First-principles data

With PBEsol ΔSCF on r2SCAN+rVV10 geometries, we obtain for an N atom (in C12H29N3Ta; bonded to C and Ta, and to Si of the surface) of reacted Ta(NtBu)(NEt2)3 (split into C12H29N3Ta (on Si) and C4H10N (on Si)) on clean Si(100)-p(2×2) surface with asymmetric dimers (adsorption density 0.42 nm⁻²) (remark: not checked against measurements; other products may be lower) a core-level N 1s binding-energy shift (relative to N bonded to C and Ta in gaseous Ta(NtBu)(NEt2)3) of 1.32 eV.